Simulation summary

Q: What does MACE-MPA-0 (machine-learned potential) give for BaPb2Te3 (space group P-3m1, no. 164)?
A: The volume per atom is 38.3 A^3/atom.